DFT results

HSEsol run on SnPSe₃ (space group P2₁/c, no. 14), -2% [100] uniaxial strain finished: calculated band gap = 1.9 eV; vs measured: unstrained SnPSe3 (P21/c): band gap = 1.73 eV (single crystal)